DFT results

According to HSE06 on r2SCAN geometries, an O atom (bonded to 1 Ga and 2 Zn; 3.10 Å from the defect) at an O vacancy holding one H (charge +1; as H on metal; the missing O was bonded to 2 In and 2 Zn; nearest metals Zn at 2.0 Å, Zn at 2.0 Å, In at 2.1 Å, Zn at 3.2 Å and Ga at 3.3 Å) in non-crystalline InGaZnO4 formed by cooling at 270 kelvin per picosecond (remark: such values missed their lab check; a learned potential made the glass; includes a lasting rearrangement of the glass) has a ¹⁷O QCC (C_Q) of 5.84 MHz.

At the a collision-limit estimate on ωB97M(2)//PBE0-D3(BJ) level, the gas-phase reaction Si(NMe2)3(hfac) → Si(NMe2)3 + hfac (hfac: hexafluoroacetylacetonato) (remark: not checked against measurements) shows a log10(k∞,max/s⁻¹) at 200 °C of -30.1, a log10(k∞,max/s⁻¹) at 300 °C of -21.0 and a log10(k∞,max/s⁻¹) at 400 °C of -14.6.